Simulation summary

Within r²SCAN, Al$_2$S$_8$Zn$_5$ in I-4m2 is found to have a ΔH$_f$ of -1.06 eV atom⁻¹.
As$_2$CaP in P-1 was studied in r2SCAN+rVV10, where its ΔH$_f$ equals -0.69 eV atom⁻¹.
Gd$_6$NiTe$_2$ in P-62m was studied in r²SCAN, where its ΔH$_f$ equals -0.79 eV atom⁻¹.
P$_4$Se$_5$ in Pna2$_1$ was studied in r2SCAN+D4, where its ΔH$_f$ equals -0.02 eV atom⁻¹.